Computed values

According to rMS-RPBEl, ZrNi$_2$Si$_2$ (zirconium nickel silicide) (No. 139) has a D(E) averaged from about 0.2 eV below to about 0.2 eV above E$_F$ of 0.560 states/eV per atom.
According to r2SCAN meta-GGA, La$_2$Cr$_2$C$_3$ (lanthanum chromium carbide) (No. 12) (on the lattice of La2Mo2C3) has a D(E) averaged from about 0.2 eV below to about 0.2 eV above E$_F$ of 0.812 states/eV per atom.
At the optB88-vdW level, Mo$_2$SnGe (molybdenum tin germanide) (No. 160) shows a D(E) averaged from about 0.2 eV below to about 0.2 eV above E$_F$ of 0.826 states/eV per atom and an avg. Fermi velocity v$_F$ of 3.529 10⁵ m/s.
At the PBEsol+SOC level, Mg$_3$HfAu$_4$ intermetallic (No. 123) shows a D(E) averaged from about 0.2 eV below to about 0.2 eV above E$_F$ of 0.484 states/eV per atom.
According to r2SCAN meta-GGA, W$_2$Ag intermetallic (No. 69) has a D(E) averaged from about 0.2 eV below to about 0.2 eV above E$_F$ of 0.663 states/eV per atom and an avg. Fermi velocity v$_F$ of 5.336 10⁵ m/s.
According to DFT (PBEsol), NbRu$_8$ intermetallic (No. 139) has a D(E) averaged from about 0.2 eV below to about 0.2 eV above E$_F$ of 1.101 states/eV per atom.
According to DFT (PBEsol), CoNi$_4$Al$_5$ intermetallic (No. 156) (-3.6% biaxial strain in the (0001) plane, other dimensions held) has a D(E) averaged from about 0.2 eV below to about 0.2 eV above E$_F$ of 0.685 states/eV per atom, a spin polarisation near the Fermi level of -20.37 %, a max. atomic spin moment m$_s$ of 0.980 Bohr magnetons, a strain energy of 36.25 meV atom⁻¹ and a mean biaxial stress (tension positive) of -13.98 GPa.
At the r2SCAN meta-GGA level, Co$_5$Ru$_4$ intermetallic (No. 139) shows a D(E) averaged from about 0.2 eV below to about 0.2 eV above E$_F$ of 0.886 states/eV per atom, a spin polarisation near the Fermi level of -18.26 % and a max. atomic spin moment m$_s$ of 1.950 Bohr magnetons.